At the r2SCAN meta-GGA level, In9Ga2Sn (P4/mmm, No. 123) shows an interband ε2 (3 eV) of 5.0 and an interband ε2 (5 eV) of 1.0.
At the r2SCAN meta-GGA level, MnPd14Sn (P4/mmm, No. 123) shows a volume of 15 Å³ per atom.
According to r2SCAN+rVV10 shifted to the HSE06 gap, KMnSe2 (P-1, No. 2) has a refractive index at 589 nm (at 39° from b) of 2.00, a refractive index at 589 nm (at 50° from c) of 2.73 and a refractive index at 589 nm (at 17° from a) of 2.90.
At the r2SCAN meta-GGA level, Y2ScPd9 (P4/mmm, No. 123) shows a reflectance (450 nm) of 62 %, a reflectance (550 nm) of 54 %, a reflectance (633 nm) of 47 % and a reflectance (650 nm) of 46 %.
At the r2SCAN+rVV10 level, C6H6CdN4 (P-1) shows a shear modulus of 5.9 GPa, a Young's modulus of 15.1 GPa, a Poisson ratio of 0.29, a density of 2.01 g/cm³, a hydrostatic bulk modulus of 11.0 GPa and a universal anisotropy index of 1.7.
According to r2SCAN meta-GGA, Ba4SrPu3O12 (Im-3m, No. 229) has a sizes of spin moments (with spin-orbit coupling, Pu) of 2.74 μB and a net spin moment (with spin-orbit coupling) of 9.52 μB per formula unit.
At the r2SCAN meta-GGA level, Sc3Cu (Pnma, No. 62) shows a width of hyperbolic range of 0.00 eV and a mean interband ε2 from 800 to 2500 nm of 31.
According to r2SCAN+U+rVV10, CsRbMnCl4 (P21/m, No. 11) has an electrons per atom (filled shells, Cs 5p) of 6.0, a band centre from the valence band top (filled shells, Cs 5p) of -6.78 eV, an electrons per atom (filled shells, Rb 4p) of 6.0, a band centre from the valence band top (filled shells, Rb 4p) of -9.43 eV, an electrons per atom (filled shells, Mn 3d) of 5.2 and a band centre from the valence band top (filled shells, Mn 3d) of -2.53 eV.
According to r2SCAN meta-GGA, Sc2V2Ge2C (I4/mmm, No. 139) has an elastic constant (C11) of 273 GPa, an elastic constant (C12) of 48.8 GPa, an elastic constant (C13) of 45.8 GPa, an elastic constant (C33) of 258 GPa, an elastic constant (C44) of 58.2 GPa and an elastic constant (C66) of 92.9 GPa.
According to r2SCAN+rVV10, Cs2Ag2PuTe4 (C2/m, No. 12) has a nearest neighbours (Ag–Te) of 2.81 Å, a nearest neighbours (Pu–Te) of 3.07 Å and a nearest neighbours (Cs–Te) of 3.78 Å.
According to r2SCAN meta-GGA, Ca2Ag3Zn4 (Fmmm, No. 69) has a states at the Fermi level per eV per atom of its element (Ca 3d) of 0.51, a states at the Fermi level per eV per atom of its element (Ag 4d) of 0.043 and a states at the Fermi level per eV per atom of its element (Zn 3d) of 0.006.
At the r2SCAN+rVV10 level, BaRhSb2 (Cmcm, No. 63) shows an electrons per atom (filled shells, Ba 5p) of 6.0, a band centre from the Fermi level (filled shells, Ba 5p) of -13.57 eV, an electrons per atom (filled shells, Rh 4d) of 8.5, a band centre from the Fermi level (filled shells, Rh 4d) of -2.54 eV, an electrons per atom (filled shells, Sb 5s) of 1.7 and a band centre from the Fermi level (filled shells, Sb 5s) of -9.58 eV.
At the r2SCAN meta-GGA level, HfTiSbP (P63mc, No. 186) shows a mean Bader basin volume (Hf) of 14.2 Å³, a mean Bader basin volume (Ti) of 10.6 Å³, a mean Bader basin volume (Sb) of 29.6 Å³ and a mean Bader basin volume (P) of 22.7 Å³.
According to r2SCAN+rVV10, SnSb11 (P3m1, No. 156) has a states at Fermi level with spin-orbit coupling of 0.26 per eV per atom.
At the r2SCAN meta-GGA level, Ca3TaNb3N8 (R-3m, No. 166) shows a mean Bader charge (Ca) of 1.43 e, a mean Bader charge (Ta) of 2.51 e, a mean Bader charge (Nb) of 2.28 e and a mean Bader charge (N) of -1.70 e.
At the r2SCAN+rVV10 level, Ba3BiN (P63/mmc) shows an electron mass (in the ab plane) of 0.34 m_e and an electron mass (along c) of 1.4 m_e.
At the r2SCAN meta-GGA level, YIrPtSi2 (P4/nmm, No. 129) shows a plasma frequency of 4.15 eV, a rms Fermi velocity of 6.34 ×10⁵ m/s, a resistivity times mean free path of 18.4 ×10⁻¹⁶ Ω m², a lowest plasma frequency of 2.32 eV, a highest plasma frequency of 4.81 eV and a resistivity times mean free path along best axis of 13.6 ×10⁻¹⁶ Ω m².
At the r2SCAN meta-GGA level, SrPdIO6 (C2, No. 5) shows a quadrupole coupling size (I) of 60.9 MHz and a highest NQR line (I) of 17.7 MHz.
According to r2SCAN meta-GGA, Sc2Se (Cmcm, No. 63) has a colour CIELAB (L*) of 71, a colour CIELAB (a*) of -1, a colour CIELAB (b*) of 12 and a colour CIELAB (C*) of 12.
According to HSE06 hybrid DFT, Rb2UPuSe4 (P2/m, No. 10) has a calculated least direct gap of 0.83 eV.
At the r2SCAN meta-GGA level, LaMgGa (Pnma, No. 62) shows a states at the Fermi level of 0.33 per eV per atom.
According to r2SCAN meta-GGA, ZrCo4Ge6 (I-42m, No. 121) has a mean Bader basin volume (Zr) of 14.3 Å³, a mean Bader basin volume (Co) of 12.2 Å³ and a mean Bader basin volume (Ge) of 16.4 Å³.
At the r2SCAN meta-GGA level, Li2Pr2Ge3 (Cmcm) shows a shear modulus of 49.7 GPa, a Young's modulus of 119 GPa, a Poisson ratio of 0.20, a density of 5.81 g/cm³, a hydrostatic bulk modulus of 65.0 GPa and a universal anisotropy index of 0.27.
According to r2SCAN meta-GGA, TbWB4 (Pbam) has a hole mass (along c) of 0.15 m_e, a hole mass (along a) of 0.85 m_e and a hole mass (along b) of 2.5 m_e.